First-principles data

1. single adatom of W at a step of type A (square microfacet) on Ag(111): RPBE (remark: the adatom is metastable, as it's lower once it enters or rearranges the surface) E_step − E_terrace (adatom at the lower step edge) -0.746 eV